{"compound": "(0001)-oriented SiC (4H polytype) with one OH bonded to each uppermost silicon atom", "system": "band of the torsion of OH bonded to Si (mixed with the motion of the slab's own bonds; 3 modes per cell) at the reacting site before the step O-H* + HfCl4 → O-HfCl3* + HCl, computational cell 1.0 nm² in area", "method": "r2SCAN+rVV10", "remark": "an idealized termination; less sure, as it couples to atoms that were held", "harmonic frequency ω of the band's lowest-frequency mode [cm^-1]": 613, "harmonic wavenumber of the highest mode in the band [cm^-1]": 632}
{"compound": "amorphous Si₃N₄ with 4.3 NH₂/nm² and 4.3 NH/nm²", "system": "band of the rock of CH3 bonded to N (mixed with the antisymmetric deformation of CH3 bonded to N; the highest in wavenumber of 4 such; 2 modes per cell) at the reacting site after the step N-H* + Hf(NMe2)4 → N-Hf(NMe2)3* + HNMe2, computational cell 1.2 nm² in area", "method": "r2SCAN+rVV10", "remark": "such values missed their lab check in r2SCAN+rVV10; one small patch, and a learned potential made the glass; the product may have lower forms", "harmonic frequency ω of the band's lowest-frequency mode [cm^-1]": 1267, "harmonic wavenumber of the highest mode in the band [cm^-1]": 1279, "vibrational wavenumber (harmonic, probing field normal to the surface) [cm^-1]": 1270, "ν̃_harm for in-plane polarised light [cm^-1]": 1276}
{"compound": "α-cristobalite SiO₂(101) with a surface NH₂ density of 4.9 nm⁻²", "system": "band of the rock of NH2 bonded to Si (mixed with the motion of the slab's own bonds; Si-N stretch of NH2 bonded to Si; 4 modes per cell) at the reacting site after the step N-H* + HfCl4 → N-HfCl3* + HCl, computational cell 1.6 nm² in area", "method": "r2SCAN+rVV10", "remark": "such values missed their lab check in r2SCAN+rVV10; one of several forms of this termination; the product may have lower forms", "harmonic frequency ω of the band's lowest-frequency mode [cm^-1]": 891, "harmonic wavenumber of the highest mode in the band [cm^-1]": 925, "vibrational wavenumber (harmonic, probing field normal to the surface) [cm^-1]": 892, "ν̃_harm for in-plane polarised light [cm^-1]": 899}
{"compound": "Si(100)-(2×1) with the dangling bond of each dimer atom saturated by H", "system": "band of the antisymmetric deformation of CH3 bonded to O (mixed with the antisymmetric deformation of CH3 bonded to C; umbrella of CH3 bonded to O; 2 modes per cell) at the reacting site after the step Si-H* + Hf(MeCp)2Me(OMe) → Si-Hf(MeCp)2(OMe)* + CH4, computational cell 1.2 nm² in area", "method": "r2SCAN+rVV10", "remark": "the product may have lower forms", "harmonic frequency ω of the band's lowest-frequency mode [cm^-1]": 1462, "harmonic wavenumber of the highest mode in the band [cm^-1]": 1476}
{"compound": "uncovered (0001) face of ruthenium", "system": "band of the symmetric N-C stretch of CH3 bonded to N (4 modes per cell) at the reacting site after the step Ti(NMe2)4 → Ti(NMe2)3* + NMe2*, computational cell 1.0 nm² in area", "method": "r2SCAN+rVV10", "remark": "such values missed their lab check in r2SCAN+rVV10; the product may have lower forms", "harmonic frequency ω of the band's lowest-frequency mode [cm^-1]": 919, "harmonic wavenumber of the highest mode in the band [cm^-1]": 950}
{"compound": "H/Si₀.₅Ge₀.₅(001)-(2×1) (covered except at the reacting site)", "system": "band of the symmetric Ge-H stretch of GeH3 bonded to Si (2 modes per cell) at the reacting site after the step Ge2H6(g) → GeH3* + GeH3* (at the two atoms of one dimer (bare Si and bare Si)), computational cell 2.5 nm² in area", "method": "r2SCAN+rVV10", "remark": "the product may have lower forms", "harmonic frequency ω of the band's lowest-frequency mode [cm^-1]": 2115, "harmonic wavenumber of the highest mode in the band [cm^-1]": 2120}
{"compound": "amorphous InGaZnO4 with 6.9 OH per nm²", "system": "band of the antisymmetric C-H stretch of CH3 bonded to Al (4 modes per cell) at the reacting site after the step O-H* + AlMe3 → O-AlMe2* + CH4, 1.2 nm² cell", "method": "r2SCAN+rVV10", "remark": "such values missed their lab check in r2SCAN+rVV10; one small patch, and a learned potential made the glass; the product may have lower forms", "harmonic frequency ω of the band's lowest-frequency mode [cm^-1]": 3055, "harmonic wavenumber of the highest mode in the band [cm^-1]": 3067}
{"compound": "bare Ir(111)", "system": "band of the antisymmetric C-H stretch of CH3 bonded to Ir (2 modes per cell) at the reacting site before the step Me* + H* → CH4 (earlier: CH4 dissociates at a bond to H), 1.0 nm² cell", "method": "r2SCAN+rVV10", "remark": "such values missed their lab check in r2SCAN+rVV10", "harmonic frequency ω of the band's lowest-frequency mode [cm^-1]": 3105, "harmonic wavenumber of the highest mode in the band [cm^-1]": 3110}